Computed values

a-SiO2 with an OH site density of 4.1 sites/nm², reaction O-H* + Ru(dmbd)(CO)3 → O-Ru(CO)3(dmbd·H)* (Ru(dmbd)(CO)3 = tricarbonyl(2,3-dimethylbutadiene)ruthenium) at a full inhibitor layer of bis(dimethylamino)dimethylsilane (bound by SiMe2(NMe2)2 + H* → SiC4H12N* + C2H7N; 2.1 per nm²), less one molecule per cell,, in-plane cell area 1.45 nm²; optB88-vdW//r²SCAN+rVV10 (remark: not checked against measurements; one patch of a glass that a learned potential made; the reference layer relaxed to a lower form; the slab has a lower form); transition-state energy (relative to the separated reactants): 1.21 eV; activation barrier (from the adsorbed state): 2.12 eV; reaction energy (from the separated reactants to the adsorbed products): -0.56 eV